- Cu2ZnSiS2Se2 (No. 42), at 6 GPa: rev-vdW-DF2 volume 18.4 Å³ per atom
- Na2ZnGeSe4 (Pc): r²SCAN B0 21 GPa
- Al7P2As3Bi2 (No. 160): HSE06 volume 24.5 Å³ per atom
- In2Ga2SeS3 (No. 6): r²SCAN calculated VBM–CBM gap 1.06 eV
- RbCl2F (No. 123), -0.5% uniaxial strain along [100]: HSE06 lowest zone-centre optic mode frequency (negative when imaginary) 57.94 cm⁻¹
- YZn3Al4 (No. 123): r²SCAN formation energy per atom -0.27 eV/atom
- Rb2SiH6 (No. 225): PBEsol electron effective mass m* 0.43 m_e
- AlBN2 (No. 26), +1% biaxial strain in the (001) plane, other dimensions held: PBEsol calculated VBM–CBM gap 3.87 eV
- Au3SF2 (Immm): PBEsol+D3(BJ) (remark: doubtful: it includes the strain energy of another functional's geometry) formation energy per atom -0.25 eV/atom
- Ti3AlB (No. 221): HSE12 calculated VBM–CBM gap 0.00 eV
- TaZrVN3 (No. 174), on the lattice of TaNbVN3: r²SCAN phonon resistivity ρph perpendicular to c at room temperature 55.08 micro-ohm cm, c-axis ρe-ph at room temperature 40.87 micro-ohm cm, electron-phonon coupling strength λ 0.521, mean free path of electrons at room temperature 4.660 nm
- PdPt2As2 (No. 166): PBEsol elastic modulus C33 276.1 GPa, elastic modulus C44 37.39 GPa, Poisson's ratio (Hill) 0.393, longitudinal sound speed in the polycrystalline material 4.089 km s⁻¹, transverse elastic wave velocity in the polycrystal 1.716 km s⁻¹, elastic Debye temperature θD 224.3 K
- SrMgPt2Al (I-4m2), on the lattice of CaMgPt2Al: PBEsol lowest zone-centre optic mode frequency (negative when imaginary) 98.76 cm⁻¹
- Cs4BeP2 (R-3m): LDA calculated VBM–CBM gap 1.10 eV
- AuGaSe2 (No. 84), -1% biaxial strain in the (110) plane: PBEsol volume 28.8 Å³ per atom
- KAgF6 (No. 166), at 1.5 GPa: r²SCAN volume 14.0 Å³ per atom